With ωB97X-D3(BJ), we obtain for the gas-phase reaction HfCpCl3 + Si(OH)(OSiH3)3 → Hf(OH)Cl3 + Si(OSiH3)3(cyclo[CHCHCHCHCH]) (second reactant: a molecular model of a lone silanol; surface modeled: silica) a length of the new hafnium–oxygen bond in the first reaction product of 1.89 Å, a MBO of the newly formed Hf–O bond in product 1 of 1.14, a Hirshfeld atomic charge of hafnium in product 1 of 0.72 e, a Si–C internuclear separation for the new bond in the second-listed product of 1.87 Å, a Si-C Mayer BO (bond formed, product 2) of 0.98 and a net charge on the second product's reaction-site silicon from Hirshfeld population analysis of 0.56 e. Calculations on the gas-phase reaction HfCpCl3 + Si(OH)(NH2)3 → Hf(OSi(NH2)3)CpCl2 + HCl (second reactant: a molecular model of a silanol on nitride; surface modeled: silicon nitride) with ωB97X-D3(BJ) (remark: the new group bends back onto the metal, which a surface may not allow) yield a length of the new hafnium–oxygen bond in the first reaction product of 2.00 Å, a MBO of the newly formed Hf–O bond in product 1 of 0.95 and a Hirshfeld atomic charge of hafnium in product 1 of 0.60 e.